DFT results

Zr3NbC2N2(11-20) [R-3m, rhombohedral], 6.4 Å film | r2SCAN meta-GGA | DOS near EF (about ±0.2 eV) 0.450 states/eV per atom
ThCd2(10-11) [P6/mmm, hexagonal], 10.6 Å film | r2SCAN meta-GGA (remark: doubtful) | DOS near EF (about ±0.2 eV) 0.699 states/eV per atom